Computed values

Formula	Space group	System	Theory	Result
calcium iridium silicide CaIr2Si2	I4/mmm	-	r²SCAN	net moment 0.00 μB/atom
zinc nickel manganese oxide ZnNiMnO4	P4322	temperature: 300, grain: 20	Boltzmann equation in PET-OMat, on a structure that the potential relaxed and DFT didn't	mean lattice thermal conductivity at 300 K by the Boltzmann equation in a learned potential 20.49 W/(m K); lattice thermal conductivity in its best direction at 300 K by the Boltzmann equation in a learned potential 21.73 W/(m K); lattice thermal conductivity in its worst direction at 300 K by the Boltzmann equation in a learned potential 19.87 W/(m K); ratio of the best direction's lattice thermal conductivity to the worst's at 300 K by the Boltzmann equation in a learned potential 1.09; mean lattice thermal conductivity with one isotope of each element at 300 K by the Boltzmann equation in a learned potential 20.91 W/(m K); mean width of the phonons, as a share of their frequency, at 300 K by the Boltzmann equation in a learned potential 0.99 %
tin sesquioxide	P21/c	-	HSE06	calculated least direct gap 2.61 eV
radium copper oxide Ra2Cu3O5	Cmmm	-	r²SCAN+U	energy of formation -1.56 eV/atom
anti-post-perovskite V3PN	-	-	Meep, on r²SCAN	wire-grid extinction ratio at 365 nm 26.6 dB; wire-grid transmittance at 365 nm 66 %
RbSeO2F	P21/m	-	r²SCAN+rVV10	volume 19.4 Å³/atom
intermetallic Ti7Ni6	R-3m	-	r²SCAN	calculated band gap 0.00 eV
potassium strontium copper telluride KSrCu2Te4	I4mm	-	r²SCAN+rVV10	contrast of the reflectance between polarisations at 633 nm 35 points; redness a* less yellowness b* 22.1
intermetallic Ti4Zn3Al	Pmmm	-	PBEsol	volume 15.0 Å³/atom
neodymium thorium nitride Nd3ThN4	Cmmm	-	Meep, on r²SCAN	wire-grid extinction ratio at 365 nm 10.4 dB; wire-grid transmittance at 365 nm 74 %
scheelite-type hafnium germanate	-	-	Boltzmann equation in r²SCAN	ratio of the best direction's lattice thermal conductivity to the worst's at 300 K by the Boltzmann equation in r2SCAN 1.42; lattice thermal conductivity in its worst direction at 300 K by the Boltzmann equation in r2SCAN 9.72 W/(m K); mean width of the phonons, as a share of their frequency, in r2SCAN at 300 K 1.1 %; mean lattice thermal conductivity at 300 K by the Boltzmann equation in r2SCAN 12.46 W/(m K)
LaSc3Te6	P21/m	-	HSE06	volume 30.1 Å³/atom